At the HSE06 level, SrNiF5 (space group P212121) shows a theoretical minimum vertical gap between the valence and conduction bands of 3.09 eV.